PET-OMat-S (machine-learned potential) gives In₄GaAl₃N₈ [Cm] ((001) in-plane biaxial strain of -0.5%) an E_strained − E_unstrained of 0.541 meV per atom and an average in-plane stress (tensile positive) of -1.341 GPa.
SevenNet-0 (machine-learned potential) gives In₆AlAs₇ [I-4m2] (-4.5% uniaxial strain parallel to [110]) an E_strained − E_unstrained of 6.923 meV per atom and a stress along the uniaxial loading direction (positive for tension) of -1.553 GPa.
SevenNet-l3i5 (machine-learned potential) gives Cu2As2O7 [C2] (-1% biaxial strain in the (100) plane) (remark: not the ground state) an E_strained − E_unstrained of 0.925 meV per atom and an average in-plane stress (tensile positive) of -1.134 GPa.
GGA-PBE predicts that KH2PO3S [Cm] (+3% biaxial strain in the (100) plane, other dimensions held) has an E_strained − E_unstrained of 3.458 meV per atom and an average in-plane stress (tensile positive) of 1.092 GPa.
GFN1-xTB (tight binding) gives CuPt-ordered Ga₂PAs ((0001)-plane biaxial strain: +2.25%, cell clamped out of plane) an E_strained − E_unstrained of 10.35 meV per atom and an average in-plane stress (tensile positive) of 3.042 GPa.
GGA-PBE gives CdHgSSe [P3m1] (-0.75% uniaxial strain parallel to [11-20]) an E_strained − E_unstrained of 0.214 meV per atom and a stress along the uniaxial loading direction (positive for tension) of -0.296 GPa.
PET-OMAD-S (machine-learned potential) gives Ga₅AlP₆ [Cm] (under +0.75% shear between [001] and [010]) an E_strained − E_unstrained of 0.193 meV per atom and a shear stress of 0.382 GPa.
GGA-PBEsol predicts that ThPt₂Ge₂ [P4/nmm] ((001) in-plane biaxial strain of +1%) (remark: doubtful) has an E_strained − E_unstrained of 1.633 meV per atom.
LDA predicts that Cd3TeS2 [Cmc21] (+1.2% uniaxial strain along [100]) has an E_strained − E_unstrained of 0.584 meV per atom and a stress along the uniaxial loading direction (positive for tension) of 0.573 GPa.
SevenNet-0 (machine-learned potential) predicts that CoNi3Si8 [R-3m] (+1.12% shear strain between [1-100] and [11-20]) has an E_strained − E_unstrained of 0.120 meV per atom and a shear stress of 0.260 GPa.
GGA-PBEsol gives Na₆LiAgS₄ [C2/m] ((010)-plane biaxial strain: +2%, cell clamped out of plane) an E_strained − E_unstrained of 3.762 meV per atom and an average in-plane stress (tensile positive) of 1.346 GPa.
GGA-PBEsol gives InGa₆As₇ [R3m] ((11-20) in-plane biaxial strain of -1.6%) an E_strained − E_unstrained of 5.633 meV per atom and an average in-plane stress (tensile positive) of -2.352 GPa.
PET-MAD-S 1.6 (machine-learned potential) gives Hf₃ZrO₈ [P-42m] (+2% uniaxial strain parallel to [001]) an E_strained − E_unstrained of 4.074 meV per atom and a stress along the uniaxial loading direction (positive for tension) of 5.588 GPa.
PW91 gives 2H-SiGe (-1.5% uniaxial strain parallel to [1-100]) an E_strained − E_unstrained of 2.321 meV per atom and a stress along the uniaxial loading direction (positive for tension) of -2.217 GPa.
GGA-PBEsol gives wurtzite CdSe (-1.5% uniaxial strain parallel to [0001]) an E_strained − E_unstrained of 1.232 meV per atom and a stress along the uniaxial loading direction (positive for tension) of -0.872 GPa.
MACE-MPA-0 (machine-learned potential) gives ScCu₂GaO₄ [P-3m1] ((0001)-plane biaxial strain: +3%, cell clamped out of plane) an E_strained − E_unstrained of 18.18 meV per atom and an average in-plane stress (tensile positive) of 7.493 GPa.